First-principles data

surface-bound CH3OH on IrSi (011) in the b < a < c axis setting, Si-terminated / rev-vdW-DF2 (remark: this method missed its lab check) / adsorbate binding energy (negative = attractive): -0.98 eV / formation energy taking CH4(g), H2O(g) and H2(g) as reference states: 0.20 eV
amorphous indium zinc oxide with an atomic In:Zn ratio of 2:1, In atom (neighbours O at 2.05, 2.15, 2.17 and 2.24 Å; H at 1.92 Å; nearest metal In at 3.11 Å; 1.92 Å from the defect) at an O vacancy holding one H (charge -1; as H on metal; the missing O was bonded to 3 In; nearest metals In at 2.0 Å, In at 2.0 Å, In at 2.2 Å, In at 3.3 Å and In at 3.8 Å) / LAK ΔSCF on r2SCAN geometries (remark: not checked against measurements; a learned potential made the glass; the structure isn't a minimum in HSE06; it may ionize in a larger cell; metals trap two of the electrons, and in HSE06 such forms are almost never as stable as charge +1; includes a lasting rearrangement of the glass; without the cell's charged background, about 0.2 eV higher per unit of positive charge) / In 3d XPS binding energy shift vs. the mean over In atoms in the defect-free film: 0.03 eV
aqueous cleavage of the Si-O bond of Si(CH=CH2)(OH)2-OSiH3 (a cluster model of a low-k film or a silane's monolayer) by HF with H3O⁺, extra explicit H2O: 3, etchant: 1 mol/L, preassociated, mechanism: associative / LC-ωPBE-D3(BJ)/SMD//B3LYP-D4 (remark: this method missed its lab check) / G_rel of the reactant complex (RC) at 25 °C, with the infinitely separated reactants set to zero: 20.9 kJ mol⁻¹ / first transition-state free energy with respect to infinitely separated reactants (silicon–fluorine bond formation and hydrogen transfer, 25 °C): 68.7 kJ mol⁻¹ / ΔG for forming the first intermediate, an adduct, from the separate reactants at 25 °C: 46.8 kJ mol⁻¹ / ΔG(separated reactants → TS2) at 25 °C (H transfer): 47.1 kJ mol⁻¹ / second-intermediate free energy referenced to the free reactants (adduct, 25 °C): 43.6 kJ mol⁻¹ / Gibbs free energy of the product complex relative to the separated reactants at 25 °C: 18.0 kJ mol⁻¹
indium(III) phosphide [F-43m], shear displacement of 1/2[1-10] across the (110) slip plane / LDA on r2SCAN geometries (remark: not checked against measurements) / unstable stacking fault energy γ_usf with relaxation only normal to the slip plane: 1178 mJ/m²
w-GaN, (0001) epitaxial film, biaxial strain of -2%, spatially uniform P reversal passing through hexagonal BN-like layers / r2SCAN (remark: not checked against measurements) / barrier height for polarization switching: 683.9 meV per formula unit
scission of a ring bond in cyclo[C(CHC)CCCHCHCH]*, yielding CCHCHCHC(C)CHC*, on Ru(0001) / r2SCAN+rVV10//rev-vdW-DF2 (remark: the same calculation in rev-vdW-DF2 missed its lab check) / energy barrier for the surface reaction from the adsorbed initial state: 0.96 eV
near-interfacial O_i defect in a SiO2/Si3N4 stack, 1.9 Å deep in the amorphous SiO2 measured from interface #1, number of Si bonds 2 for charge +2 e and 2 for charge -2 e / HISS (remark: one site in one model; a metastable level in HSE06; includes a wider rearrangement of the stack; the defect moves or rebonds away from this site; the same calculation in HSE06 missed its lab check) / Fermi level above the amorphous Si3N4 VBM at which charge states 0 and -1 have equal formation energy: 4.08 eV
gaseous AsHF2, name: difluoroarsine / CCSD(T)//ωB97X-D3(BJ) / IE_v: 11.35 eV
bare β-Si3N4(0001), intact adsorbed ZrCl4, coverage 0.67 per nm² / r2SCAN on r2SCAN+rVV10 geometries (remark: the surface is metastable, as it has a lower form) / vacuum level with the adsorbate relative to that of the adsorbate-free surface: 0.16 eV
amorphous In-Ga-Zn oxide (In:Ga:Zn = 5:1:6), O atom (bonded to 2 In and 2 Zn at 1.97 to 2.24 Å), defect-free, quenched sample 3 / HSE06 on r2SCAN geometries (remark: such values missed their lab check; a learned potential made the glass; the sign means little, as η is near 1) / ¹⁷O quadrupolar coupling constant C_Q: -2.26 MHz
slab of Si(001) with an otherwise unterminated 2×1 surface, loss peak (mostly the Ge-H stretch of GeH bonded to three Si) in the infrared difference spectrum (after less before, reacting groups only, field normal to the surface, 20 cm-1 line width) of the step Cl* + H* → HCl(g) (at the two atoms of one dimer (Si-Cl and Ge-H)), 2.4 nm² supercell / r2SCAN+rVV10 (remark: the product may have lower forms) / harmonic frequency ω: 2083 cm-1
gas-phase ion-pair formation e⁻ + Zr(iPr)Cl3 → ZrCl3⁻ + iPr⁺ + e⁻ / B2GP-PLYP-D3(BJ)//ωB97X-D3(BJ) (remark: not checked against measurements; a ground state's spin is unsure; spin-contaminated) / minimum energy thermochemically required for the reaction at 0 K: 8.78 eV
pair of neutral O and Mg atoms in vacuum, lowest electronic state found, interaction energy divided by the bare nuclear Coulomb repulsion / scalar-relativistic r2SCAN (remark: not checked against measurements) / screening function of the repulsive pair potential at 0.7 Å: 0.0448 / screening function of the repulsive pair potential at 0.8 Å: 0.0332 / screening function of the repulsive pair potential at 0.9 Å: 0.0250 / screening function of the repulsive pair potential at 1 Å: 0.0177 / screening function of the repulsive pair potential at 1.1 Å: 0.0111 / screening function of the repulsive pair potential at 1.2 Å: 0.00603
surface decomposition of CH3CH2CH2CH* to CH3CH2CH2C* + H* on the Al termination of θ-CuAl2(001) / r2SCAN+rVV10//rev-vdW-DF2 (remark: the same calculation in rev-vdW-DF2 missed its lab check; the surface itself rearranges) / energy barrier for the surface reaction from the adsorbed initial state: 1.58 eV
amorphous Al2O3 with 7.2 OH per nm², reaction Mo(CO)6 → Mo(CO)5* + CO at a full inhibitor layer of butanoic acid (bound by nPrCOOH + OH* → C4H7O2* + H2O; 4.5 per nm²), less one molecule per cell,, 1.11 nm² cell / r2SCAN+rVV10 (remark: an unconfirmed saddle; one patch of a glass that a learned potential made; the reference layer relaxed to a lower form; the slab has a lower form) / reacting Mo···O separation at the transition state: 2.95 Å / reacting Mo···C separation at the transition state: 2.67 Å
MeNH2 adsorbed on amorphous SiO2 with 4.1 OH per nm², coverage 0.69 per nm², intact / HSE06-D3//r2SCAN+rVV10 (remark: the same calculation in r2SCAN+rVV10 missed its lab check; one small patch, and a learned potential made the glass; the surface is metastable, as it has a lower form) / electronic adsorption energy ΔE_ads, exothermic negative: -1.01 eV
wurtzite GaN containing 16.7 at.% lanthanum relative to total cations, (0001) monodomain film, in-plane biaxial strain -1%, a single quasi-random Ga40La8N48 configuration / r2SCAN (remark: not checked against measurements) / stiffness matrix element C11: 270 GPa / stiffness matrix element C12: 135 GPa / stiffness matrix element C13: 105 GPa / stiffness matrix element C33: 295 GPa / stiffness matrix element C44: 64 GPa
Al–ligand bond scission on Al-terminated Al3Ti(110) (Al(CH3CH(CH3)O)(C2H5)2* → Al(C2H5)2* + CH3CH(CH3)O*) / RPBE//rev-vdW-DF2 (remark: only an estimate, as no saddle converged; a reactant or product has no intact minimum) / apparent activation barrier, referenced to the gas-phase reactant: 0.18 eV
CH3NHCH adsorbed on Cu(111) / rev-vdW-DF2 / sum of net atomic Bader charges over the adsorbate: 0.00 e / Δφ on adsorption at 0.9 nm² per adsorbate: -1.34 eV / ω_max of the adsorbate (harmonic): 3291 cm-1
gas-phase reaction MoCl3(OiPr)2 → MoCl3(OiPr) + OiPr / r2SCAN-D4//PBE0-D3(BJ) (remark: not checked against measurements) / ΔH_diss(298 K) of the bond: 273.1 kJ mol⁻¹
3C-SiC [F-43m], Co on C's site / HSE06 (remark: this method missed its lab check on levels) / E_ZPL (electron capture, initial charge +2): 1.48 eV / lattice reorganization energy λ (e⁻ capture, initial q = +2): 0.37 eV / mean phonon energy of the q → q − 1 electron-capture transition with q = +2: 75 meV / lower bound on the Huang–Rhys factor S for electron capture in charge state +2: 4.9 / classical ΔE_b for nonradiative electron capture at charge +2: 0.83 eV / PL peak position for radiative electron capture by the +2 charge state: 1.11 eV
bare SrO-terminated tetragonal SrTiO3(001), etch step *OH + *OH → *O + H2O(g) (H2O forming from OH and a neighbouring OH; once the site has reacted with 2 HCl), surface unit cell of 1.21 nm² / r2SCAN+rVV10 (remark: not checked against measurements; the initial surface may have a lower form) / ΔE_r for forming the separated products: 1.54 eV
bulk solid SnO2 [P42/mnm], etch reaction SnO2(s) + 4 Hacac(g) → Sn(acac)4(g) + 2 H2O(g) / r2SCAN+rVV10 / total reaction energy per atom removed: 1.11 eV
HZO [Pc], Hf-site Cu, polar orthorhombic phase, Hf and Zr in alternate (001) planes, charge +1, spin 2, about C1 symmetry, nucleus: Zr with 7 O at 2.04 to 2.30 Å, 3.62 Å from the atom with the most spin / DD-PBE0 on HSE06 geometries (remark: hardly checked against measurements for such a metal; this charge is never the stable one; a lower, rearranged state exists; the isotropic part is numerically unsure by about 3 MHz; the isotropic part lacks core polarization) / isotropic component of the ⁹¹Zr hyperfine tensor: -3.08 MHz